Calculated properties

RuGe2Al6 in P-62m by DFT (PBEsol) → lowest optical phonon at the zone centre (negative if imaginary) 89.20 cm⁻¹
GaB3As2PSb in Cm by DFT (r2SCAN) → lowest optical phonon at the zone centre (negative if imaginary) 124.8 cm⁻¹
RhNi2Al3 in P4/mmm by DFT (PBEsol) → lowest optical phonon at the zone centre (negative if imaginary) 129.4 cm⁻¹, resistivity from phonons at 300 K (in the basal plane) 8.342 μΩ cm, resistivity from phonons at 300 K (along c) 8.441 μΩ cm, electron-phonon coupling constant λ 0.255, electrons' mean free path at 300 K 17.41 nm
Bi2OS2 in P4/nmm, +2.25% shear strain between [001] and [100] by PET-OMat-S+D3(BJ) (machine-learned potential) → lowest optical phonon at the zone centre (negative if imaginary) 24.96 cm⁻¹
Ca3NbSn2O9 in P-3m1 by HISS (remark: doubtful: the run may have ended in a false, metastable or unconverged electronic or spin state) → lowest optical phonon at the zone centre (negative if imaginary) -191.8 cm⁻¹
InAlO3 in R3m by DFT-LDA → lowest optical phonon at the zone centre (negative if imaginary) 183.4 cm⁻¹
Pb7Se5Te2 in R-3m by DFT (PBEsol) → lowest optical phonon at the zone centre (negative if imaginary) 24.30 cm⁻¹
TiIrRuCu in Pmmm by DFT (PBEsol) → lowest optical phonon at the zone centre (negative if imaginary) 134.4 cm⁻¹, electron-phonon coupling constant λ 0.413, electrons' mean free path at 300 K 4.517 nm
MgV2Cl6 in C2/m by r²SCAN+D3(BJ) (remark: not the ground state) → lowest optical phonon at the zone centre (negative if imaginary) 81.88 cm⁻¹
WCu2Ni in P4/mmm by hybrid DFT (HSE06) → lowest optical phonon at the zone centre (negative if imaginary) 73.77 cm⁻¹
CsTlIn2Cl4 in P2/m by DFT (PBEsol) → lowest optical phonon at the zone centre (negative if imaginary) -62.26 cm⁻¹, mean electronic relative permittivity 4.235, long-wavelength refractive index (mean over directions) 2.058
LaCo2Al in R-3m by PET-OMat-S (machine-learned potential) → lowest optical phonon at the zone centre (negative if imaginary) 82.57 cm⁻¹